{"compound": "ScAgAl", "space_group": "P-6m2, No. 187", "method": "MACE-MPA-0 (machine-learned potential)", "K_0 [GPa]": 72}
{"compound": "HfTaSi", "space_group": "Fmmm, No. 69", "method": "DFT (PBEsol)", "K_0 [GPa]": 185}